First-principles data

r²SCAN shifted to the HSE06 gap+SOC gives NpMg<sub>2</sub>AgO<sub>6</sub> in R3 a n<sub>o</sub>(589 nm) of 2.41 and a refractive index for 589 nm light polarised parallel to the c-axis of 2.96.
r²SCAN+rVV10 shifted to the HSE06 gap predicts that UCs<sub>3</sub>S<sub>4</sub> in Cmmm has a n<sub>a</sub>(589 nm) of 2.07, a b-axis refractive index at 589 nm of 2.32 and a refractive index for 589 nm light polarised parallel to the c-axis of 2.23.
r²SCAN+U shifted to the HSE06 gap gives FrNiTiOF5 in Imma a n<sub>a</sub>(589 nm) of 1.93, a b-axis refractive index at 589 nm of 1.64 and a refractive index for 589 nm light polarised parallel to the c-axis of 1.65.
r²SCAN shifted to the HSE06 gap gives CaSb<sub>3</sub>F<sub>15</sub> in P2<sub>1</sub>2<sub>1</sub>2<sub>1</sub> a n<sub>a</sub>(589 nm) of 1.47, a b-axis refractive index at 589 nm of 1.47 and a refractive index for 589 nm light polarised parallel to the c-axis of 1.46.
r²SCAN+rVV10 shifted to the HSE06 gap predicts that C<sub>5</sub>H<sub>9</sub>CuNO<sub>5</sub> in P-1 has a 589 nm refractive index along an indicatrix axis inclined at 17° to b of 1.56, a refractive index at 589 nm in a direction 33° from the a axis of 1.60 and a refractive index at 589 nm at 44° to the c axis of 1.73.
r²SCAN+rVV10 shifted to the HSE06 gap gives Nb<sub>4</sub>AlTe<sub>8</sub> in R3m a n<sub>o</sub>(589 nm) of 3.13 and a refractive index for 589 nm light polarised parallel to the c-axis of 3.31.
r²SCAN shifted to the HSE06 gap predicts that BeAcCeN<sub>3</sub> in P2<sub>1</sub>/m has a refractive index at 589 nm at 31° to the c axis of 3.12, a b-axis refractive index at 589 nm of 3.39 and a refractive index at 589 nm in a direction 43° from the a axis of 3.45.
r²SCAN shifted to the HSE06 gap gives NaZnMoO<sub>5</sub>H in Pnma a n<sub>a</sub>(589 nm) of 1.91, a b-axis refractive index at 589 nm of 1.90 and a refractive index for 589 nm light polarised parallel to the c-axis of 1.94.